When InScGaY₂N₅ in Cm is calculated with r²SCAN, the ⟨d⟩ from the Y site to its 4 NNs is 2.249 Å.
When K2YCoO4 in Pm is calculated with HSE, the ⟨d⟩ from the Y site to its 4 NNs is 2.228 Å.